r²SCAN gives monoclinic Cs₂SiS₃ (#12) (+2% [100] uniaxial strain) (remark: doubtful) a hole mass (harmonic mean over directions) of 2.260 m_e. PBEsol+D3(BJ) gives triclinic SrAs₂Se₃S (#1) (P1-ordered, unlike-pair fraction 41%) (remark: doubtful: it includes the strain energy of another functional's geometry) an energy relative to the P1 order with 54% unlike pairs of 8.081 meV/atom. PET-OMat-S (machine-learned potential) predicts that trigonal BaSrIrZn₆ (#156) (remark: doubtful: it relaxed to a cell whose proportions differ from the given one's by over 8%) has a bulk modulus of 36 GPa. PET-OMat-S (machine-learned potential) predicts that NaFe2Sb2 (I4/mmm) (-0.8% uniaxial strain along [100]) has an energy relative to the unstrained cell of 0.040 meV/atom and a uniaxial stress, positive in tension of -0.051 GPa. r²SCAN+rVV10 predicts that tetragonal sulfur(VI) oxide (SO₃) (#114) (at 2 GPa) has an electron effective mass of 0.73 m_e. PBEsol+DMFT predicts that tetragonal Fe₅Ge₇ (#107) has a largest lasting moment of a d shell in the paramagnet of 0.941 μB, a largest instantaneous moment of a d shell of 1.933 μB and a mass enhancement of the quasiparticles of 2.118. MGGAC predicts that Sc3CoAu2 (P4/mmm) has a magnetic moment of 0.09 μB/atom. WC predicts that tetragonal CrRh₄ (#87) has a magnetic moment of 0.30 μB/atom. HSE gives triclinic Pb₄Sb₆S₁₃ (#1) a computed smallest direct gap of 1.619 eV. LDA (VWN) gives cubic MnIr₂Ge (#225) a density of states within about 0.2 eV of the Fermi level of 0.780 states/eV per atom, a mean Fermi velocity of 2.829 10⁵ m/s, a spin polarisation near the Fermi level of -11.13 % and a largest spin moment on one atom of 3.574 μB. r²SCAN predicts that Cu2Se3 (R-3m) (on the lattice of Cu2Te3) has a density of states within about 0.2 eV of the Fermi level of 0.563 states/eV per atom. GGA-PBEsol gives orthorhombic Y₂ZnIn (#44) a volume of 23.7 Å³/atom.